First-principles data

We ran r2SCAN+rVV10 on ZnRb$_2$AsH [P2$_1$/m, monoclinic] and found that its mean Bader charge on rubidium atoms is 0.75 e, its mean Bader charge on zinc atoms is 0.37 e, its mean Bader charge on arsenic atoms is -1.30 e and its mean Bader charge on hydrogen atoms is -0.57 e.
We ran DFT-r2SCAN on FeHfGe$_2$ [P4/nmm, tetragonal] and found that its mean Bader charge on hafnium atoms is 1.55 e, its mean Bader charge on iron atoms is 0.16 e and its mean Bader charge on germanium atoms is -0.85 e.
When GaInTe$_3$ [Cc, monoclinic] is calculated with r2SCAN+rVV10, the mean Bader charge on indium atoms is 0.79 e, the mean Bader charge on gallium atoms is 0.67 e and the mean Bader charge on tellurium atoms is -0.49 e.
When HfRh2Sn2 [Pmmn] is calculated with DFT-r2SCAN, the mean Bader charge on hafnium atoms is 1.71 e, the mean Bader charge on rhodium atoms is -1.16 e and the mean Bader charge on tin atoms is 0.31 e.
When Sr4Rh [Cmmm] is calculated with r2SCAN+rVV10, the mean Bader charge on strontium atoms is 0.66 e and the mean Bader charge on rhodium atoms is -2.65 e.
When K2TeF7 [C2/c] is calculated with DFT-r2SCAN, the mean Bader charge on potassium atoms is 0.92 e, the mean Bader charge on tellurium atoms is 3.20 e and the mean Bader charge on fluorine atoms is -0.72 e.
We ran DFT-r2SCAN on TaMgF$_6$ [P$\bar{1}$, triclinic] and found that its mean Bader charge on magnesium atoms is 1.81 e, its mean Bader charge on tantalum atoms is 2.84 e and its mean Bader charge on fluorine atoms is -0.77 e.
When Zn$_5$Fe$_4$ [I4/mmm, tetragonal] is calculated with DFT-r2SCAN, the mean Bader charge on iron atoms is 0.09 e and the mean Bader charge on zinc atoms is -0.07 e.